First-principles data

compound	space group	system	theory	remark	result
ZrGaBiO₅	C2/c	n-type carriers	r2SCAN + spin-orbit coupling	-	thermoelectric power at 900 K and a carrier density of 1e+18 cm⁻³ -741 μV/K; thermoelectric power at 900 K and a carrier density of 1e+19 cm⁻³ -543 μV/K; thermoelectric power at 900 K and a carrier density of 1e+20 cm⁻³ -345 μV/K; thermoelectric power at 900 K and a carrier density of 1e+21 cm⁻³ -153 μV/K
KHgAs	P63/mmc	electrons	HSE06 + spin-orbit coupling	-	thermoelectric power at 900 K and a carrier density of 1e+18 cm⁻³ -103 μV/K; thermoelectric power at 900 K and a carrier density of 1e+19 cm⁻³ -125 μV/K; thermoelectric power at 900 K and a carrier density of 1e+20 cm⁻³ -108 μV/K
Bi2OS2	Cmc21	holes	HSE06 + spin-orbit coupling	-	thermoelectric power at 900 K and a carrier density of 1e+18 cm⁻³ 645 μV/K; thermoelectric power at 900 K and a carrier density of 1e+19 cm⁻³ 449 μV/K; thermoelectric power at 900 K and a carrier density of 1e+20 cm⁻³ 257 μV/K; thermoelectric power at 900 K and a carrier density of 1e+21 cm⁻³ 103 μV/K
CdInSbSe	R3m	electrons	r2SCAN + spin-orbit coupling	The undoped crystal's own electrons and holes change the coefficient by 10 μV/K or more up to 10¹⁸ per cm³ at 300 K, up to 10¹⁹ at 600 K and up to 10¹⁹ at 900 K, and the second set's often at heavier doping and lower temperature too. Those values hang on the gap, and on giving electrons and holes the same relaxation time. r2SCAN usually makes a gap too narrow. HSE06 gives these bands a gap of 0.18 eV	thermoelectric power at 900 K and a carrier density of 1e+18 cm⁻³ -34 μV/K; thermoelectric power at 900 K and a carrier density of 1e+19 cm⁻³ -87 μV/K; thermoelectric power at 900 K and a carrier density of 1e+20 cm⁻³ -69 μV/K
PbOHI	Pnma	n-type carriers	r2SCAN + spin-orbit coupling	-	thermoelectric power at 900 K and a carrier density of 1e+18 cm⁻³ -727 μV/K; thermoelectric power at 900 K and a carrier density of 1e+19 cm⁻³ -528 μV/K; thermoelectric power at 900 K and a carrier density of 1e+20 cm⁻³ -331 μV/K; thermoelectric power at 900 K and a carrier density of 1e+21 cm⁻³ -141 μV/K
dittmarite-type KMgPO₄·H₂O	-	n-type carriers	r2SCAN + spin-orbit coupling	-	thermoelectric power at 900 K and a carrier density of 1e+18 cm⁻³ -542 μV/K; thermoelectric power at 900 K and a carrier density of 1e+19 cm⁻³ -345 μV/K; thermoelectric power at 900 K and a carrier density of 1e+20 cm⁻³ -161 μV/K
HfP₂S₆	Fdd2	free holes	r2SCAN + spin-orbit coupling	-	thermoelectric power at 900 K and a carrier density of 1e+18 cm⁻³ 756 μV/K; thermoelectric power at 900 K and a carrier density of 1e+19 cm⁻³ 558 μV/K; thermoelectric power at 900 K and a carrier density of 1e+20 cm⁻³ 359 μV/K; thermoelectric power at 900 K and a carrier density of 1e+21 cm⁻³ 160 μV/K
ScSbS₃	P2₁/m	free holes	HSE06 + spin-orbit coupling	-	thermoelectric power at 900 K and a carrier density of 1e+18 cm⁻³ 580 μV/K; thermoelectric power at 900 K and a carrier density of 1e+19 cm⁻³ 384 μV/K; thermoelectric power at 900 K and a carrier density of 1e+20 cm⁻³ 195 μV/K; thermoelectric power at 900 K and a carrier density of 1e+21 cm⁻³ 54 μV/K